Y2RhGa2 (space group C2/m) was studied in DFT-r2SCAN, where its average volume of yttrium atoms by Bader partitioning equals 16.9 Å^3, its average volume of rhodium atoms by Bader partitioning equals 24.7 Å^3 and its average volume of gallium atoms by Bader partitioning equals 23.6 Å^3.